{"compound": "Ga-Zn-O in the amorphous phase (Ga:Zn at. ratio 2:1)", "system": "O atom (bonded to 2 Ga and 1 Zn; 3.57 Å from the defect) at interstitial H (charge +1; as a hydroxyl; nearest metals Zn at 2.4 Å, Zn at 2.5 Å, Ga at 2.6 Å, Zn at 2.7 Å and Ga at 3.0 Å)", "method": "HSE06 on r²SCAN geometries", "remark": "such values missed their lab check; a learned potential made the glass; includes a lasting rearrangement of the glass; the sign means little, as η is near 1", "C_Q(¹⁷O) [MHz]": -5.45}
{"compound": "In-Zn-O in the amorphous phase (In:Zn at. ratio 1:2)", "system": "O atom (bonded to 2 In and 2 Zn; 3.67 Å from the defect) at an O vacancy (charge +2; the missing O was bonded to 2 In and 2 Zn; nearest metals Zn at 2.2 Å, In at 2.5 Å, Zn at 2.6 Å, In at 2.6 Å and Zn at 3.3 Å)", "method": "HSE06 on r²SCAN geometries", "remark": "such values missed their lab check; a learned potential made the glass", "C_Q(¹⁷O) [MHz]": -2.47}
{"compound": "amorphous InGaZnO_x (In/Ga/Zn molar ratio 2/3/1)", "system": "O atom (bonded to 3 Ga at 1.86 to 2.10 Å), non-defective cell, melt-quench realization 4", "method": "HSE06 on r²SCAN geometries", "remark": "such values missed their lab check; a learned potential made the glass; the sign means little, as η is near 1", "C_Q(¹⁷O) [MHz]": 4.12}
{"compound": "In-Ga-O in the amorphous phase (In:Ga at. ratio 1:2)", "system": "O atom (bonded to 3 Ga; 3.26 Å from the defect) at an O vacancy holding one H (charge +1; as H on metal; the missing O was bonded to 1 In and 2 Ga; nearest metals Ga at 1.7 Å, In at 2.2 Å, Ga at 2.4 Å, In at 3.2 Å and Ga at 3.6 Å)", "method": "r2SCAN", "remark": "such values missed their lab check; a learned potential made the glass", "C_Q(¹⁷O) [MHz]": 3.20, "quadrupolar asymmetry parameter η_Q": 0.78}
{"compound": "amorphous In-Ga oxide (In:Ga = 2:1)", "system": "O atom (bonded to 2 In and 1 Ga; to 3 In and 1 Ga without the defect; 3.78 Å from the defect) at an O vacancy with one H 4.3 Å away (charge -1; as H on metal; the missing O was bonded to 2 In and 1 Ga; the metals nearest to the vacant site are In at 1.8 Å, In at 2.0 Å, In at 2.2 Å, In at 2.3 Å and In at 3.8 Å)", "method": "HSE06 on r²SCAN geometries", "remark": "such values missed their lab check; a learned potential made the glass; it may ionize in a larger cell; metals trap two of the electrons, and in HSE06 such forms are almost never as stable as charge +1", "C_Q(¹⁷O) [MHz]": 4.59}
{"compound": "amorphous InGaZnO4 (cooled at 3 K/ps)", "system": "O atom (bonded to 2 In and 1 Ga; 2.74 Å from the defect) at an O vacancy holding one H (charge +1; as H on metal; the missing O was bonded to 2 In and 2 Zn; nearest metals Zn at 1.9 Å, In at 2.0 Å, Zn at 2.3 Å, In at 2.4 Å and Ga at 3.4 Å)", "method": "r2SCAN", "remark": "such values missed their lab check; a learned potential made the glass; the sign means little, as η is near 1", "C_Q(¹⁷O) [MHz]": 3.33, "quadrupolar asymmetry parameter η_Q": 0.94}
{"compound": "amorphous In-Ga-Zn oxide (In:Ga:Zn = 3:2:1)", "system": "O atom (bonded to 2 In and 1 Ga; 2.62 Å from the defect) at interstitial H (charge -1; as H on metal; nearest metals Zn at 1.6 Å, In at 1.9 Å, In at 2.8 Å, Ga at 3.1 Å and In at 3.4 Å)", "method": "LAK on r²SCAN geometries", "remark": "such values missed their lab check; a learned potential made the glass; usually not the lowest form at this charge; includes a lasting rearrangement of the glass", "C_Q(¹⁷O) [MHz]": 4.96}
{"compound": "amorphous Ga-Zn oxide (Ga:Zn = 1:2)", "system": "O atom (bonded to 4 Zn; 3.69 Å from the defect) at an O vacancy holding two H (charge +2; as one H on metal and a hydroxyl; the missing O was bonded to 1 Ga and 3 Zn; nearest metals Ga at 1.7 Å, Zn at 2.3 Å, Zn at 2.8 Å, Zn at 3.0 Å and Zn at 3.4 Å)", "method": "r2SCAN", "remark": "such values missed their lab check; a learned potential made the glass", "C_Q(¹⁷O) [MHz]": 2.70, "quadrupolar asymmetry parameter η_Q": 0.62}
{"compound": "amorphous InGaZnO_x (In/Ga/Zn molar ratio 3/1/1)", "system": "O atom (bonded to 2 In, 1 Ga and 1 Zn; 3.18 Å from the defect) at interstitial H (charge -1; as H on metal; nearest metals In at 1.9 Å, In at 1.9 Å, Ga at 3.2 Å, Ga at 3.3 Å and Ga at 3.3 Å)", "method": "LAK on r²SCAN geometries", "remark": "such values missed their lab check; a learned potential made the glass; usually not the lowest form at this charge", "C_Q(¹⁷O) [MHz]": 2.45}
{"compound": "amorphous InGaZnO_x (In/Ga/Zn molar ratio 4/1/1)", "system": "O atom (bonded to 3 In and 1 Ga; 3.92 Å from the defect) at an O vacancy with one H 4.1 Å away (charge -1; as H on metal; the missing O was bonded to 3 In and 1 Ga; the metals nearest to the vacant site are In at 1.6 Å, In at 1.7 Å, In at 2.5 Å, In at 3.3 Å and In at 3.4 Å)", "method": "HSE06 on r²SCAN geometries", "remark": "such values missed their lab check; a learned potential made the glass; it may ionize in a larger cell; metals trap two of the electrons, and in HSE06 such forms are almost never as stable as charge +1", "C_Q(¹⁷O) [MHz]": 4.09}
{"compound": "Ga-Zn-O in the amorphous phase (Ga:Zn at. ratio 1:1)", "system": "O atom (bonded to 2 Ga and 2 Zn; 3.93 Å from the defect) at interstitial H (charge -1; as H on metal; nearest metals Zn at 1.6 Å, Zn at 1.8 Å, Ga at 3.1 Å, Ga at 3.2 Å and Zn at 3.3 Å)", "method": "LAK on r²SCAN geometries", "remark": "such values missed their lab check; a learned potential made the glass; usually not the lowest form at this charge", "C_Q(¹⁷O) [MHz]": 3.18}
{"compound": "amorphous In-Ga-Zn oxide (In:Ga:Zn = 1:2:1)", "system": "O atom (bonded to 2 In and 1 Ga at 1.80 to 2.11 Å), defect-free, quenched sample 7", "method": "HSE06 on r²SCAN geometries", "remark": "such values missed their lab check; a learned potential made the glass", "C_Q(¹⁷O) [MHz]": 5.46}
{"compound": "Ga-Zn-O in the amorphous phase (Ga:Zn at. ratio 1:5)", "system": "O atom (bonded to 1 Ga and 3 Zn at 1.89 to 2.10 Å), non-defective cell, melt-quench realization 7", "method": "r2SCAN", "remark": "such values missed their lab check; a learned potential made the glass", "C_Q(¹⁷O) [MHz]": -1.63, "quadrupolar asymmetry parameter η_Q": 0.37}
{"compound": "amorphous InGaZnO_x (In/Ga/Zn molar ratio 1/3/2)", "system": "O atom (bonded to 2 In and 1 Ga; 3.19 Å from the defect) at an O vacancy (charge +2; the missing O was bonded to 2 In, 1 Ga and 1 Zn; nearest metals Zn at 2.2 Å, In at 2.3 Å, In at 2.3 Å, Ga at 2.9 Å and Ga at 3.2 Å)", "method": "LAK on r²SCAN geometries", "remark": "such values missed their lab check; a learned potential made the glass", "C_Q(¹⁷O) [MHz]": 4.05}
{"compound": "In-Ga-O in the amorphous phase (In:Ga at. ratio 1:5)", "system": "O atom (bonded to 3 Ga at 1.85 to 1.94 Å) (the lower in coupling of 2 such), non-defective cell, melt-quench realization 5", "method": "r2SCAN", "remark": "such values missed their lab check; a learned potential made the glass", "C_Q(¹⁷O) [MHz]": 4.85, "quadrupolar asymmetry parameter η_Q": 0.68}
{"compound": "amorphous InGaZnO_x (In/Ga/Zn molar ratio 2/1/2)", "system": "O atom (bonded to 2 In and 1 Ga; 2.98 Å from the defect) at an O vacancy holding one H (charge +1; as H on metal; the missing O was bonded to 3 In and 1 Zn; nearest metals In at 1.8 Å, Zn at 2.0 Å, In at 2.2 Å, Ga at 3.5 Å and Zn at 3.7 Å)", "method": "r2SCAN", "remark": "such values missed their lab check; a learned potential made the glass; includes a lasting rearrangement of the glass", "C_Q(¹⁷O) [MHz]": 4.91, "quadrupolar asymmetry parameter η_Q": 0.15}